DFT results

formula & symmetry & system & functional & remark & result \\
\hline
CH3O on Ru(10-15) with 1.2 DMBD nm⁻² preadsorbed & - & 1.69 nm² cell, dmbd: 2,3-dimethylbutadiene & r2SCAN+rVV10//rev-vdW-DF2 & the same calculation in rev-vdW-DF2 missed its lab check on clean surfaces & formation energy taking CH4(g), H2O(g) and H2(g) as reference states -0.08 eV \\
PtAl2 & #225 & Li on the Al site (LiAl) & PBEsol on r2SCAN geometries & not checked against measurements & defect formation energy of dissolved Li, chemical potentials fixed by bulk Li and bulk Al 0.89 eV \\
amorphous indium gallium zinc oxide with an atomic ratio of In:Ga:Zn = 5:1:3 & - & In atom (bonded to 5 O at 2.09 to 2.23 Å), pristine, quenched model 6 & r2SCAN with semicore states & such values missed their lab check, which had only other elements; a learned potential made the glass & C_Q(¹¹⁵In) 267 MHz \\
an O vacancy with added H near the interface of SiO2 on Si0.75Ge0.25(001) strained to Si & - & 5.6 Å into the amorphous SiO2 from interface 1 & HSE06 & one site in one model; not checked against measurements & ΔE(passivation) with H2 molecules as the source or sink of atoms, for εF at midgap in Si0.75Ge0.25 (negative values exothermic) 0.53 eV \\
amorphous Ga2O3 & - & O atom (bonded to 3 Ga; 3.63 Å from the defect) at an O vacancy (charge 0; the missing O was bonded to 3 Ga; nearest metals Ga at 1.7 Å, Ga at 1.7 Å, Ga at 2.1 Å, Ga at 3.1 Å and Ga at 3.2 Å) & r²SCAN & not checked against measurements; a learned potential made the glass; with the core hole its sign may differ & O 1s XPS binding energy shift (initial-state approximation) referenced to the mean of all O sites in the defect-free film -0.81 eV; change in the atom's initial-state O 1s binding energy on introducing the defect -0.09 eV \\
amorphous indium gallium zinc oxide with an atomic ratio of In:Ga:Zn = 4:1:1 & - & O atom (of a hydroxyl; neighbours In at 2.09 Å (which has 6 O), In at 2.19 Å (5 O); H at 0.976 Å; 0.98 Å from the defect) at interstitial H (charge +1; as a hydroxyl; nearest metals Zn at 2.5 Å, In at 2.6 Å, In at 2.6 Å, In at 3.3 Å and Zn at 3.4 Å), broadening of 1 eV, energy axis shifted so the ZnO peak matches experiment & r2SCAN with half a core hole & such values missed their lab check; a learned potential made the glass & leading-edge position of the O K-edge XAS at σ_abs = 0.25 Mb 533.29 eV; centroid energy of the O K-edge absorption spectrum between 528 and 548 eV 539.93 eV; position of the 1st of 2 absorption peaks at the O K edge 536.7 eV; energy of the 2nd of 2 peaks in the O K-edge XANES 539.6 eV \\
HfZrO4 & #7 & W on the Hf site next to Al on the Zr site (WHf–AlZr), polar orthorhombic phase, Hf and Zr in alternate (001) planes, charge +2, spin 1/2, about C1 symmetry, nucleus: O with 1 Al at 1.99 Å, 1 Zr at 2.06 Å and 1 Hf at 2.16 Å, 2.35 Å from the atom with the most spin & HSE06 & - & p-orbital spin population in the atom's PAW sphere 0.161 electrons \\
Ni(CH2CHCH2)Cp adsorbed on Si-terminated NiSi2(111) precovered with 7.8 Cl per nm² & - & periodic surface cell of 1.15 square nanometres & r2SCAN+rVV10//rev-vdW-DF2 & a rough estimate, and no saddle; the path's top lies elsewhere & penetration energy of the molecule through the preadsorbed layer vs. gas phase 1.54 eV \\
a single Os adatom on Ir(111) & - & - & r2SCAN+rVV10 & functionals disagree on its spin & shortest interatomic distance to Ir at the equilibrium adsorption site (lowest in energy) 2.41 Å; zad − z_top(clean) at the lowest-energy site 1.79 Å; net Bader charge at the lowest-energy adsorption site 0.19 e; adatom local spin magnetic moment, magnitude, by Hirshfeld analysis at the energetically most favorable site 1.84 μ_B; hcp-hollow energy minus fcc-hollow energy -0.118 eV \\
amorphous In-Ga oxide (In:Ga = 1:5) & - & O atom (bonded to 1 In and 2 Ga; 3.98 Å from the defect) at interstitial H (charge -1; as a hydroxyl; nearest metals Ga at 2.4 Å, In at 2.6 Å, Ga at 2.7 Å, Ga at 2.9 Å and Ga at 2.9 Å) & r²SCAN & not checked against measurements; a learned potential made the glass; metals trap two of the electrons, and in HSE06 such forms are almost never as stable as charge +1; without the cell's charged background, about 0.2 eV higher per unit of positive charge; with the core hole its sign may differ & O 1s XPS binding energy shift (initial-state approximation) referenced to the mean of all O sites in the defect-free film 0.26 eV; change in the atom's initial-state O 1s binding energy on introducing the defect -0.19 eV \\
interstitial H in a-InGaZnO4 cooled at a rate of 270 K ps⁻¹ & - & sample-averaged & r2SCAN + transition-state theory & a learned potential made the glass; the activation energy is too high, to judge by measurements & log10 of the defect diffusion coefficient in cm²/s for charge state +1 at 100 °C -18.3 \\
bare TiN(100) surface & - & surface Ti atom (bonded to 5 N, and to C of the adsorbate; 0.1 Å below the adsorbate-free surface's top heavy atom; one of 2 alike) beside intact adsorbed BMe3, θ = 0.86 nm⁻² & r2SCAN ΔSCF on r2SCAN+rVV10 geometries & its lab check passed, but had no case like this; its calibration, in a metal, may not carry over & Ti 2p3/2 core-level binding energy relative to EF (calibrated against one experimental peak) 454.78 eV \\